TASK predicts that N_O point defect close to the interface of amorphous HfO2 on amorphous InGaZn4O7 (4.0 Å deep in the a-InGaZn4O7 layer measured from interface 2, bonded to 1 Ga and 2 Zn) (remark: one site in one model; a metastable level in HSE06; the glass itself may hold the carrier; includes a wider rearrangement of the stack; not converged with the cell's size; an unsure charge correction; the same calculation in HSE06 missed its lab check) has a thermodynamic charge-state transition energy (+5/+4) measured from the valence band top of amorphous InGaZn4O7 of 1.31 eV. r²SCAN gives O interstitial near the amorphous Al2O3/amorphous InGaZn4O7 interface (4.3 Å into the amorphous InGaZn4O7 from interface 1, bonded to 1 Ga + 1 In + 2 Zn at charge 0, bonded to 2 Al + 1 In + 1 Zn at charge -2) (remark: one site in one model; the glass itself may hold the carrier; includes a wider rearrangement of the stack; the defect moves or rebonds away from this site; not converged with the cell's size; its depth differs with its charge; the same calculation in HSE06 missed its lab check) a thermodynamic charge-state transition energy (0/-2) measured from the valence band top of amorphous InGaZn4O7 of 0.67 eV.